Calculated properties

| compound | space group | case | method | remark | result |
|---|---|---|---|---|---|
| BaAu4As2 | No. 12 | - | PBEsol | - | volume 23.2 Å³/atom |
| InGaAlP3 | No. 9 | (010) slab, 11.9 Å film | r²SCAN+D3(BJ) | - | electron affinity 3.94 eV |
| La6RhCo2 | No. 162 | Zr dopant on a La site, 1 in 18 | HSEsol | - | density of states within about 0.4 eV of the Fermi level 0.740 states/eV per atom |
| Cu11Sb3 | Pm | - | PBEsol | - | density of states within about 0.4 eV of the Fermi level 0.243 states/eV per atom |
| La2Au4Ag3 | No. 69 | (001) slab, 21.7 Å film | HSE12 | - | density of states within about 0.2 eV of the Fermi level 0.370 states/eV per atom |
| TiCoRhAl | I-4m2 | - | PBEsol | - | bulk modulus 197 GPa |
| Hf2V3Fe | No. 166 | Sc dopant on a Hf site, 1 in 8 | PBEsol | - | substitution energy 0.69 eV |
| WMo11 | No. 71 | neutral missing Mo atom (site 5 of 5), 24-atom cell | TPSS | - | density of states within about 0.4 eV of the Fermi level 0.683 states/eV per atom |
| NbW2MoCo8 | No. 115 | neutral missing Co atom (site 2 of 2), 24-atom cell, from the pure elements | r²SCAN+rVV10 | doubtful: it includes the strain energy of another functional's geometry | formation energy 1.95 eV |
| BeZnS2 | Cm | (11-20) surface, 3.6 Å film | HSE06 | - | calculated smallest direct gap 4.893 eV |
| Sr6TiO8 | No. 225 | K dopant on a Sr site, 1 in 12 | r2SCAN | - | calculated widest gap near the Fermi level 3.510 eV; calculated gap between filled and empty levels 0.000 eV |
| TaMoN | P4/nmm | Hf substituting for Mo, 1 in 8 | PET-OMat-S (machine-learned potential) | - | substitution energy 0.36 eV |
| Na2Nb2Se3S | P3m1 | neutral S vacancy, 32-atom cell, from the pure elements | HSE06 | - | formation energy 4.36 eV |
| RbAg3Te2 | No. 164 | - | RS-DDH | - | calculated widest gap near the Fermi level 2.764 eV; calculated gap between filled and empty levels 2.764 eV |
| Cu2FeSnS4 (CFTS) | No. 111 | - | N12 | - | density of states within about 0.4 eV of the Fermi level 0.402 states/eV per atom; spin polarisation near the Fermi level -45.84 %; largest spin moment on one atom 3.057 μB |
| ScGe2TaO8 | No. 119 | neutral missing Ge atom (site 1 of 2), 24-atom cell, from the pure elements | LDA | doubtful: it includes the strain energy of another functional's geometry | formation energy 12.01 eV |
| NaLiMnBr4 | I-4 | - | PBEsol+DMFT | - | largest lasting moment of a d shell in the paramagnet 4.857 μB; largest instantaneous moment of a d shell 4.871 μB |
| H2P2ZrO6 | - | N substituting for O in a sheet, 1 in 18 | PBEsol | doubtful | ionization energy 6.02 eV |
| Li2TaO3 | C2/m | (010) surface, 8.8 Å film | r2SCAN | - | calculated smallest direct gap 1.804 eV |
| Na2Ga2SSe3 | C2 | neutral Ga vacancy, 48-atom cell | PBEsol+D3 | - | net spin moment of the cell 1 μB; largest spin moment on one atom 0.339 μB |
| Pt3NiAl5 | No. 156 | - | HSE06 | - | density of states within about 0.4 eV of the Fermi level 0.385 states/eV per atom |
| InSn2Se4 | No. 122 | (110) slab, 7.0 Å film | HSE06 | doubtful: it includes the strain energy of another functional's geometry | surface energy 0.26 J/m2 |
| BaCaRu2O6 | No. 31 | - | PBEsol | doubtful: a missing or small moment may come from starting with too little spin, or none | formation energy -1.87 eV/atom |
| Rb2KInF6 | No. 87 | Pb dopant on an In site, 1 in 4 | GW (G0W0@r²SCAN) | doubtful | calculated widest gap near the Fermi level 3.559 eV |
| MgTaIr2 | No. 123 | neutral Ta-on-Mg antisite defect, 32-atom cell | PBEsol | - | density of states within about 0.4 eV of the Fermi level 0.565 states/eV per atom |
| Sr2Mg5Si3 | No. 99 | neutral Si-on-Mg antisite defect (8-fold site), 30-atom cell | r2SCAN | - | density of states within about 0.4 eV of the Fermi level 0.236 states/eV per atom |
| ScAgZn2 | No. 216 | (110) slab, 11.3 Å film | HSE06 | doubtful | density of states within about 0.2 eV of the Fermi level 0.385 states/eV per atom |
| GeCr2VSe6 | No. 146 | - | OFR2 | - | density of states within about 0.4 eV of the Fermi level 0.376 states/eV per atom; spin polarisation near the Fermi level 50.47 %; largest spin moment on one atom 3.010 μB |
| Hf4CuGaC2 | P-6m2 | Zn substituting for Cu, 1 in 4 | optB88-vdW | - | density of states within about 0.4 eV of the Fermi level 0.487 states/eV per atom |
| SnTe3 | P4/mmm | (110) surface, 9.4 Å film | LDA | - | surface energy 0.28 J/m2 |
| CaY3 | No. 187 | (11-20) slab, 7.2 Å film | TM | - | work function 2.89 eV |
| MnCo2Ge | Fm-3m | Ag substituting for Mn, 1 in 8 | r2SCAN | doubtful: the cells may be in different spin or electronic states, so their differences needn't come from the stated change | lattice constant a 5.727 Å; mean distance from the doped site to its 8 nearest neighbours 2.496 Å; change in volume per atom 2.212 % |